formula	case	method	remark	result
bare TiN(100) slab	reaction [C4H3S]* + MoO2Cl2 → Cl* + [C4H3S]MoO2Cl* at a full inhibitor layer of thiophene (bound by thiophene → C4H3S* + ½ H2; 3.9 per nm²), 1.78 nm² periodic slab, gas held at 10 Pa	transition-state theory on rev-vdW-DF2//r2SCAN+rVV10	not checked against measurements; its electronic state is in doubt; other bonds change too; the product can fall back, so it assumes a further step that takes 1 s; with estimated vibrations	log10 of the net rate per site in s⁻¹, ignoring competing reactions (250 °C) 2.5; log10 of the net rate per site in s⁻¹, ignoring competing reactions (400 °C) -1.2; log10 of the net rate per site in s⁻¹, ignoring competing reactions (550 °C) -3.6
amorphous TiO2 with 4.1 OH per nm²	reaction Ru(tmm)(CO)3 → Ru(tmm)(CO)2* + CO (Ru(tmm)(CO)3 = tricarbonyl(trimethylenemethane)ruthenium) at a full inhibitor layer of acetic acid (bound by AcOH + OH* → C2H3O2* + H2O; 4.1 per nm²), 1.46 nm² cell, gas at 10 Pa	transition-state theory on optB88-vdW//r2SCAN+rVV10	not checked against measurements; an unconfirmed saddle; one patch of a glass that a learned potential made; with estimated vibrations	log10 of the net rate per site in s⁻¹, ignoring competing reactions (150 °C) -12.2; log10 of the net rate per site in s⁻¹, ignoring competing reactions (250 °C) -10.0; log10 of the net rate per site in s⁻¹, ignoring competing reactions (350 °C) -8.5